Task: estimate the finite-field PBEsol result for those unreacted Si-H bonds that were held in place (9 per cell) around the step H2O(g) → OH* + H* (at two bonded surface atoms (bare Si and bare Si)) on otherwise H-terminated Si(110) (1.3 nm² cell) (remark: not checked against measurements; each bond is taken as a local mode).
Answer: total infrared stretching intensity before the reaction step, polarised perpendicular to the surface 65 km/mol

Q: What does r2SCAN+rVV10 give for the reaction Ge-Se + HCl → Ge-Cl + H-Se of one molecule with one Ge-Se bond in GeSe glass (at one 2.4 Å bond picked as typical, with the attacked Ge bonded to 2 Se and 2 Ge, and the leaving Se to 2 Ge at an angle of 96° to the bond, in the product) (remark: a learned potential made the glass; the attacked bond doesn't fully break)?
A: The Bader charge on Ge at the site of attack is 0.63 e, the partial charge (Bader) on the leaving Se is -0.10 e, the Bader charge of the chlorine from the molecule is -0.60 e and the atoms-in-molecules (AIM) net charge of the transferred hydrogen is -0.05 e.

Task: estimate the HSE result for the Zr_Al-Zr_Al complex in α-Al2O3 [R-3c] (in its lowest form at each charge) (remark: the spin is unsure; its two charges lie on unlike sites or axes; not checked against measurements).
Answer: E(-1/0) - E_VBM 6.60 eV, pressure coefficient of the (0/-1) charge transition level with respect to the valence band edge 21 meV/GPa and pressure derivative of the (0/-1) level depth below the conduction-band minimum 30 meV/GPa

Q: What does ωB97M-V//ωB97X-D3(BJ) give for the reactant complex of the gas-phase protolysis Sn(NH2)Cl + NH3 → Sn(NH2)2 + HCl (singlet) (remark: not checked against measurements)?
A: The ΔH(298 K) relative to separated reactants is -62.3 kJ mol⁻¹.

Task: estimate the HSE06 on r2SCAN geometries result for an O atom (bonded to 1 Ga and 3 Zn; 3.77 Å from the defect) at interstitial H (charge -1; as H on metal; nearest metals Zn at 1.5 Å, Zn at 2.0 Å, Zn at 2.7 Å, Zn at 2.8 Å and Zn at 3.0 Å) in amorphous Ga-Zn oxide (Ga:Zn = 1:5) (remark: such values missed their lab check; a learned potential made the glass; usually not the lowest form at this charge; the sign means little, as η is near 1).
Answer: nuclear quadrupole coupling constant C_Q of ¹⁷O -3.44 MHz

Q: What does r²SCAN give for a Si dangling bond (backed by two N and one O) with added S near the interface of SiO2 on Si3N4 (0.7 Å into the amorphous Si3N4 from interface 2) (remark: one site in one model; the site was built around H, so may be tight; a lower structure may be missing; not checked against measurements)?
A: The energy of the passivation reaction exchanging atoms with orthorhombic S8 (negative if exothermic), Fermi energy at mid-gap of amorphous Si3N4 is -0.97 eV and the H2S passivation energy with H2 as by-product, negative when exothermic, Fermi level mid-gap in amorphous Si3N4 is -0.69 eV.

Q: What does HSE06 on r2SCAN geometries give for an O atom (bonded to 1 In and 3 Zn; 3.97 Å from the defect) at interstitial H (charge +1; as a hydroxyl; nearest metals Zn at 2.5 Å, Ga at 2.5 Å, Zn at 2.5 Å, In at 2.7 Å and In at 2.7 Å) in amorphous 2:1:2 indium-gallium-zinc oxide (remark: such values missed their lab check; a learned potential made the glass; includes a lasting rearrangement of the glass)?
A: The nuclear quadrupole coupling constant C_Q of ¹⁷O is 3.29 MHz.

Q: What does ωB97M-V/C-PCM//B3LYP-D4 give for the wet-etch step in which aqueous F⁻ breaks the Zr-O bond of the ZrO2 cluster model Zr(OH)3-OZr(OH)3 (1 further explicit water, etchant at 1 mol/L, a path on which the metal first binds the new group) (remark: this method missed its lab check; the change with temperature is unreliable; the metal has fewer neighbors than in many solids, so may react far more easily than its film; the metal may hold too few waters; with so few waters the barrier may be far off; ωB97M-V's barriers on metals are below measured ones; forms with a further bridge, which can be much lower, were left out)?
A: The log10 of the Eyring rate constant per bond (s⁻¹) at 80 °C and 1 M etchant is 1.5.

Q: What does harmonic transition-state theory on r2SCAN+rVV10//rev-vdW-DF2 give for the dissociation of adsorbed SiH3CH3 into adsorbed CH3 and SiH3 on Si-terminated NbSi2(10-12) with 16.9 preadsorbed Nb atoms per nm² (1.53 nm² cell) (remark: the same calculation in rev-vdW-DF2 missed its lab check on clean surfaces' barriers; the surface itself rearranges; the layer rearranges into a lower form than its reference; an adsorbed state may be short-lived; the layer is metastable; only an estimate, as no saddle converged; may be too fast, as any rise to the separated fragments isn't counted)?
A: The base-10 logarithm of the per-site reverse rate constant in s⁻¹ at 300 °C and unit coverages is 4.8.

Task: estimate the HISS result for the Si_Hf-W_Hf complex in monoclinic HfO2 (net spin 1 μB at charge -1 and 2 μB at charge -2, in a metastable form at charge -1) (remark: may be a broken-symmetry spin state; a lower electronic state was found; the host also self-traps holes; such values missed their lab check).
Answer: emission FWHM at 0 K for hole capture in charge state -2 0.50 eV

Q: What does r2SCAN molecular dynamics give for one impact of a neutral 5 eV O atom on isolated h-BN monolayer (incident along the normal, aimed at a point 0.1 Å from the highest B atom, on a line that passes 0.10 Å from B at the top and 1.38 Å from N at the top, slab at 0 K) (remark: one trajectory, not a mean)?
A: The max. O depth relative to the highest host atom (positive below, negative above) is -1.16 Å, the shortest distance reached between the projectile and any boron atom is 1.12 Å and the shortest distance reached between the projectile and any nitrogen atom is 1.87 Å.

Task: estimate the r2SCAN+rVV10 result for zb-Al0.75Sc0.25N with 2.08% P on the anion sublattice (stress-free, one quasi-random Al36Sc12PN47 cell).
Answer: effective coordination number of aluminum 3.9, mean Al bond length 1.909 Å, effective coordination number of scandium 4.0, mean Sc bond length 2.073 Å, effective coordination number of nitrogen 3.8 and mean N bond length 1.935 Å

Task: estimate the r2SCAN on r2SCAN+rVV10 geometries result for a Hf atom (bonded to 4 N, and to P of the surface) of intact adsorbed Hf(NMe2)4 on InP(110) (clean surface) (coverage 0.68 per nm²).
Answer: ground-state partial charge on Hf from Bader analysis 2.31 e, Bader charge on core-ionised Hf, counting the hole's positive charge 2.25 e and screening electrons gained by the adsorbate with the core hole (Bader count, which overstates charge transfer) 0.34

Task: estimate the r2SCAN+rVV10 result for a shorted capacitor of wurtzite ZnO (0001) between Re(0001) electrodes (8 cation planes thick, hcp Re strained to fit the film, single domain) (remark: not checked against measurements; an interface reacted; a band edge is near the Fermi level in r2SCAN+rVV10, so carriers may spill into the film).
Answer: polarisation along the film normal at mid-thickness as a proportion of its bulk value 103 %

Q: What does r2SCAN+rVV10//rev-vdW-DF2 give for the reaction cyclo[C(O)CCH2CHCHCHCHCH]* + O* → cyclo[C(O)CCH2CHCHCCHCH]* + OH* on Rh(100) (remark: not checked against measurements)?
A: The reaction energy with each species adsorbed separately is -0.23 eV.

Task: estimate the LAK on r2SCAN geometries result for Se-doped In2O3 (Ia-3, 9.5×10²⁰ cm⁻³, 2.08% of O sites substituted) (periodic array of neutral dopants, at the undoped r2SCAN lattice, no spin-orbit coupling) (remark: the same calculation in HSE06 missed its lab check; other states lie between the host-like edges).
Answer: calculated ΔEg on doping (host-like band edges) 0.117 eV

Q: What does CCSD(T)//ωB97X-D3(BJ) give for the reaction of WCl6 with HBr to form WBrCl5 and HCl in the gas phase (remark: the same calculation in ωB97M-V missed its lab check on activation energies; its basis overbinds saddles with such heavy atoms, so the barrier is probably too low)?
A: The ΔH‡ (298 K, singlet path, vs. separated reactants) is 108.8 kJ mol⁻¹.

Task: estimate the ωB97M-V/SMD//B3LYP-D4 result for the first transition state in the aqueous cleavage of the Si-O bond of Si(CH2Cl)(CH3)2-OSiH3 (a cluster model of a silylated oxide or low-k film) by HF2⁻ (3 further explicit waters, etchant at 1 mol/L, associative path; at this point: Si-F forms and 2 H transfers).
Answer: WBI(Si–O_leaving) 0.59, IAO atomic charge at the Si centre 1.54 e, IAO charge on the leaving O -1.01 e and Si-F Wiberg bond order (forming bond) 0.17

Task: estimate the RPBE//rev-vdW-DF2 result for CH3N(CH3)CHCH(ads) → CH3N(CH2)CHCH(ads) + H(ads) on CoSi2(110) with mixed Co/Si termination (remark: not checked against measurements).
Answer: reaction energy with each species adsorbed separately 0.68 eV

Task: estimate the r2SCAN+rVV10 result for the reaction CuCl(CO)* + H* (on O) → Cu vacancy holding 1 H + CuCl(CO)(g) at a top Cu atom (originally bonded to 1 O) on Cu2O(111) at zero adsorbate coverage (1.24 nm² cell) (remark: not checked against measurements; a state may be metastable; its electronic state is in doubt).
Answer: desorption energy (E_des) of the etch product 2.29 eV

Q: What does transition-state theory on RPBE//r2SCAN+rVV10 give for the reaction Me* → CH2* + H* (ligand's decomposition on a metal; following CH4 → Me* + H) on Ta(110) surface, no adsorbates or surface termination groups (1.23 nm² cell)?
A: The log k (base 10, s⁻¹), 100 °C is 8.3, the log k (base 10, s⁻¹), 200 °C is 9.2, the log k (base 10, s⁻¹), 300 °C is 9.8 and the log k (base 10, s⁻¹), 400 °C is 10.2.

Task: estimate the r2SCAN+rVV10//rev-vdW-DF2 result for the reaction SiCl4* → SiCl3* + Cl* on Si-terminated PtSi(011) (axes b < a < c) precovered with 5.7 Cl per nm² (1.58 nm² cell) (remark: the same calculation in rev-vdW-DF2 missed its lab check on clean surfaces' barriers; the surface itself rearranges; the barrier may be too high, as the path starts above the reactants' lowest state; the saddle has no imaginary mode on a rigid slab; the layer rearranges into a higher form than its reference, and a lower one may exist).
Answer: forward activation barrier from the adsorbed reactant 2.27 eV

Q: What does RPBE//rev-vdW-DF2 give for CH3O adsorbed on the Ru(0001) surface with 1.9 preadsorbed Cp ligands per nm² (1.59 nm² cell) (remark: the same calculation in rev-vdW-DF2 missed its lab check on clean surfaces)?
A: The formation energy relative to CH4(g), H2O(g) and H2(g) is 1.46 eV.

Task: estimate the optB88-vdW on rev-vdW-DF2 geometries result for an ordered monolayer of the thiol C11H24OS (R-SH → RS* + ½ H2, R = 11-hydroxyundecyl) on Al(111) (clean surface) (3.63 molecules per nm², 1 per cell) (remark: this kind of calculation missed its lab check; such changes were mostly too negative; noisy by about 0.05 eV; a thicker slab binds a little more weakly).
Answer: ΔWF upon coating -1.23 eV

Q: What does G0W0@ωB97X-D3(BJ)//ωB97X-D3(BJ) give for gaseous AlH2(SiH3) (name: dihydrido(silyl)aluminium)?
A: The electron binding energy of occupied level 1, numbered downward from the highest with degenerate levels taken together is 10.1 eV.

Task: estimate the HSE result for the C_Si-Ti_Si complex in beta-Si3N4 [P6_3/m] (charge -1, spin 1/2, about Cs symmetry, nucleus: Si with 4 N at 1.73 to 1.74 Å, 4.74 Å from the atom with the most spin) (remark: the isotropic part lacks core polarization).
Answer: weakest principal silicon-29 hyperfine coupling -3.37 MHz, ²⁹Si A-tensor principal component of second-largest magnitude -3.48 MHz and silicon-29 hyperfine interaction along the principal axis of strongest coupling -4.49 MHz

Task: estimate the RPBE result for C_i migration in Co [P6_3/mmc] (ferromagnetic, at the highest saddle for diffusion within the (001) plane, C next to 6 Co).
Answer: lower C vibrational frequency ħω normal to the jump path in a rigid host lattice 34 meV and vibrational quantum of C for the higher of two modes orthogonal to the reaction coordinate (rigid host) 119 meV

Q: What does HSE06 on r2SCAN geometries give for an In atom (bonded to 5 O; 3.68 Å from the defect) at an O vacancy (charge +2; the missing O was bonded to 4 In; nearest metals In at 2.2 Å, In at 2.3 Å, In at 2.3 Å, In at 2.5 Å and In at 3.6 Å) in amorphous In-Ga mixed oxide with a molar In-to-Ga ratio of 2:1 (remark: such values missed their lab check, which had only other elements; a learned potential made the glass; the sign means little, as η is near 1)?
A: The ¹¹⁵In quadrupolar coupling constant C_Q is -248 MHz.

Q: What does DD-r2SCAN give for the Si_Ga-V_As complex in ZB GaAs (in its lowest form at each charge) (remark: the pair may not be bound)?
A: The relaxation volume for q = +2, EF at the VBM is 4.0 Å³, the relaxation volume in charge state +2 with the Fermi level at the conduction band minimum is 40.5 Å³, the ∂E^f/∂ε_biax, (001) plane, tensile ε > 0, q = +2, EF = VBM is -21 meV/%, the dE_f/dε for uniaxial stress ∥ [110] (ε > 0 in tension, q = +2, EF = E_VBM, min. over orientations) is -14 meV/% and the formation energy change per unit tensile strain under [110] uniaxial stress, highest value over orientations, q = +2, EF at the valence band maximum is -7 meV/%.

Task: estimate the r2SCAN on r2SCAN+rVV10 geometries result for a surface O atom (bonded to 2 Sn, and to Sn of the adsorbate; 0.6 Å below the adsorbate-free surface's top heavy atom) beside the adsorbed product of the step (O)2Sn(NMe2)2* + H2O → (O)2Sn(NMe2)(OH)* + HNMe2 (earlier: Sn(NMe2)4 binds at O-H and loses NMe2 as HNMe2, then the grafted group loses NMe2 as HNMe2 to another O-H) on hydroxylated rutile SnO2(110) (OH_t 4.7 nm⁻², OH_br 4.7 nm⁻²) (coverage 0.78 per nm²) (remark: one NMe2 had taken a further hydrogen beforehand, which the equation doesn't show; the product may have lower forms).
Answer: ground-state partial charge on O from Bader analysis -1.28 e and Bader charge on core-ionised O, counting the hole's positive charge -0.80 e

Task: estimate the RPBE result for diffusion of the pair of substitutional Ta and a vacancy on Al sites along the coincidence interface of Al3Sc(111) with O-terminated α-quartz SiO2(0001) (matched at 3:4 surface cells, rotated by 30°, SiO2 strained by 1.7% and 1.7%) (remark: the same calculation in r2SCAN missed its lab check; an idealized interface; a lower structure may exist).
Answer: diffusion barrier along [10-1] 3.25 eV, diffusion barrier along [-12-1] 3.25 eV, migration barrier along the easiest direction, referenced to bulk 1.73 eV and migration barrier in the easiest direction minus the bulk's, plus the segregation energy -0.55 eV

Q: What does LAK on r2SCAN geometries give for an H atom (of a hydroxyl; nearest O at 0.972 and 2.31 Å; its O has Ga at 1.91 Å (which has 4 O), In at 2.34 Å (6 O)) at an O vacancy holding two H (charge +2; as one H on metal and a hydroxyl; the missing O was bonded to 2 In and 1 Ga; nearest metals In at 2.0 Å, In at 2.1 Å, Ga at 2.8 Å, Ga at 3.0 Å and Ga at 3.4 Å) in amorphous 3:2:1 indium-gallium-zinc oxide (remark: such values missed their lab check, which had only other elements; a learned potential made the glass)?
A: The nuclear quadrupole coupling constant C_Q of ²H is 0.283 MHz and the electric field gradient asymmetry parameter is 0.06.